formula  symmetry  case  theory  hole eff. mass (directional harmonic avg.) [m0]  total energy per atom referenced to zero strain [meV atom⁻¹]  uniaxial stress σ (positive in tension) [GPa]
SnGe2SiO8  No. 47  +1% strain applied along the [010] axis  PBE  1.566  1.006  3.583